We ran a mean-field microkinetic model on RPBE//rev-vdW-DF2 (worse than guessing on published processes) on thermal ALD of CoSi2 on Co/Si-terminated CoSi2(110) from Co(CO)3(NO), then SiH4, then H2 (doses: 10 Pa for 2 s then 100 Pa for 10 s then 100 Pa for 10 s, with 5 s purges) (remark: this model missed its lab check; the model has no sink for the precursor's carbon, so any that stays limits growth; saturation is unsure, as dense layers rebuild the surface; no growth of CoSi2, with solid Si3N4 favoured; that may be false, as this functional puts deposition too far uphill) and found that its net GPC (Co, 200 °C) is 0.00 atoms/nm², its net GPC (Si, 200 °C) is 0.00 atoms/nm², its net GPC (Co, 300 °C) is 0.074 atoms/nm² and its net GPC (Si, 300 °C) is 0.15 atoms/nm².